Calculated properties

ruthenium palladium silicide RuPdSi₄ (R3̄m), neutral hydrogen at an interstitial site (Hᵢ), relative to the pure elements, supercell of 24 atoms
functional: DFT (LDA)
remark: doubtful: it includes the strain energy of another functional's geometry
defect formation enthalpy ΔHf: 0.0 eV

titanium tungsten molybdenum silicide Ti₂WMoSi₄ (Pmm2), neutral tungsten-on-titanium antisite (W_Ti) (next to 4 Mo, 6 Si and 2 Ti), relative to the pure elements, supercell of 32 atoms
functional: DFT-r2SCAN
defect formation enthalpy ΔHf: 1.4 eV

Ba2Li2CS (P-6m2), neutral C vacancy, 24-atom cell, from the pure elements
functional: DFT (LDA)
remark: doubtful: it includes the strain energy of another functional's geometry
defect formation enthalpy ΔHf: -0.6 eV

half-Heusler LaPtBi, neutral hydrogen at an interstitial site (Hᵢ), relative to the pure elements, supercell of 24 atoms
functional: DFT-PBEsol
remark: doubtful
defect formation enthalpy ΔHf: 0.6 eV